Calculated properties

HSE06 on r2SCAN+rVV10 geometries predicts that antipolar orthorhombic (Pbca) HfO2 with N on 3.12% of the anion sites and F on 3.12% of the anion sites (Hf32O60N2F2 supercell, zero stress) (remark: not checked against measurements) has a HOMO offset relative to the polar orthorhombic Pca2_1 phase, with levels aligned at the anions of 0.07 eV and a lowest unoccupied level relative to that of the polar Pca21 phase, aligned at the anions of -0.19 eV.
HSE06 on r2SCAN+rVV10 geometries gives (Sc, P):HfO2, antipolar orthorhombic Pbca, Sc/(all cations) = 6.25%, P/(all cations) = 6.25% (stress-free, Hf28Sc2P2O64 SQS supercell, one configuration) (remark: not checked against measurements) a HOMO offset relative to the polar orthorhombic Pca2_1 phase, with levels aligned at the anions of 0.20 eV and a lowest unoccupied level relative to that of the polar Pca21 phase, aligned at the anions of -0.28 eV.
HSE06 on r2SCAN+rVV10 geometries predicts that the tetragonal polymorph of HfO2 (P42/nmc) with 6.25% of its cation sites taken by La and 6.25% by P (stress-free, Hf28La2P2O64 SQS supercell, one configuration) (remark: not checked against measurements; the polar phase is strongly distorted; the tetragonal cell is distorted, and is tetragonal only on average) has a HOMO offset relative to the polar orthorhombic Pca2_1 phase, with levels aligned at the anions of -0.10 eV and a lowest unoccupied level relative to that of the polar Pca21 phase, aligned at the anions of 0.17 eV.
HSE06 on r2SCAN+rVV10 geometries gives (Ca, W):HfO2, antipolar orthorhombic Pbca, Ca/(all cations) = 6.25%, W/(all cations) = 6.25% (stress-free, Hf28Ca2W2O64 SQS supercell, one configuration) (remark: not checked against measurements) a HOMO offset relative to the polar orthorhombic Pca2_1 phase, with levels aligned at the anions of -0.04 eV and a lowest unoccupied level relative to that of the polar Pca21 phase, aligned at the anions of -0.10 eV.
HSE06 on r2SCAN+rVV10 geometries predicts that the tetragonal polymorph of HfO2 (P42/nmc) with 12.5% of its cation sites taken by Sc and 6.25% by Mo (stress-free, Hf26Sc4Mo2O64 SQS supercell, one configuration) (remark: not checked against measurements; the tetragonal cell is distorted, and is tetragonal only on average) has a HOMO offset relative to the polar orthorhombic Pca2_1 phase, with levels aligned at the anions of -0.12 eV and a lowest unoccupied level relative to that of the polar Pca21 phase, aligned at the anions of 0.54 eV.